DFT results

ordered ZnTe<sub>0.5</sub>Se<sub>0.5</sub> (space group Pmc2<sub>1</sub>, orthorhombic) by PBEsol (remark: doubtful) → mean electronic relative permittivity 8.162, long-wavelength refractive index (mean over directions) 2.857
GeBiSbSe4 (space group R3m), neutral Se vacancy (next to 3 Sb), 28-atom cell, from the pure elements by PET-OMAD-S (machine-learned potential) (remark: doubtful: it includes the strain energy of another functional's geometry) → formation energy 1.52 eV
In<sub>6</sub>Ga<sub>6</sub>TeS<sub>2</sub>Se<sub>9</sub> (space group P31m, trigonal) by LDA (remark: doubtful: it includes the strain energy of another functional's geometry) → energy of mixing from In2Ga2SSe3 and In2Ga2TeSe3 in the P3m1 structure -5.154 meV/atom
NaGaTe2 (space group I4/mcm), (101) surface, 13.0 Å film by r2SCAN → ionization potential 5.18 eV
ordered Ge<sub>0.8</sub>Si<sub>0.2</sub> (space group C2/m, monoclinic), As replacing Ge (site 4 of 4), 1 in every 24 substituted by PW91 → calculated gap between filled and empty levels 0.000 eV
InAlTe2 (space group P-6m2) by PBE+D3(BJ) → bulk modulus 25 GPa
SeS (space group P4/mmm) by PBE → volume 20.0 Å³/atom
K8SeS3 (space group Pm-3m) by PBE → static dielectric constant 6.4